Calculated properties

When Co₂BiO₆ (P3̄1m) is calculated with r2SCAN+DMFT at 600 K, paramagnetic, the DMFT mass renormalization is 1.41, the γ per formula unit (DMFT) is 29.2 mJ/(mol K²), the maximum root-mean-square z component of the instantaneous local moment in DMFT is 1.35 μ_B, the largest long-time local moment (z component, paramagnetic DMFT) is 0.31 μ_B and the DMFT gap in the paramagnetic phase is 0.0 eV.
When Sr4Nb5O15 (C2/m) is calculated with r2SCAN+DMFT at 600 K, paramagnetic, the DMFT mass renormalization is 1.17, the γ per formula unit (DMFT) is 15.4 mJ/(mol K²), the maximum root-mean-square z component of the instantaneous local moment in DMFT is 1.42 μ_B, the largest long-time local moment (z component, paramagnetic DMFT) is 0.10 μ_B and the DMFT gap in the paramagnetic phase is 0.0 eV.
We ran PBEsol+DMFT at 600 K, paramagnetic on Ruddlesden-Popper RuBa₂O₄ and found that its DMFT mass renormalization is 2.60, its γ per formula unit (DMFT) is 25.2 mJ/(mol K²), its maximum root-mean-square z component of the instantaneous local moment in DMFT is 1.86 μ_B, its largest long-time local moment (z component, paramagnetic DMFT) is 1.22 μ_B and its DMFT gap in the paramagnetic phase is 0.0 eV.
When Ti₃N₂ (R3̄c) is calculated with PBEsol+DMFT at 600 K, paramagnetic, the DMFT mass renormalization is 1.17, the γ per formula unit (DMFT) is 5.6 mJ/(mol K²), the instantaneous local moment from dynamical mean-field theory is 1.52 μ_B, the DMFT persistent local moment is 0.09 μ_B and the DMFT gap in the paramagnetic phase is 0.0 eV.
When V₂LiN₃ (Cmcm) is calculated with PBEsol+DMFT at 600 K, paramagnetic, the DMFT mass renormalization is 1.29, the γ per formula unit (DMFT) is 11.8 mJ/(mol K²), the instantaneous local moment from dynamical mean-field theory is 1.646 μ_B, the DMFT persistent local moment is 0.22 μ_B and the DMFT gap in the paramagnetic phase is 0.0 eV.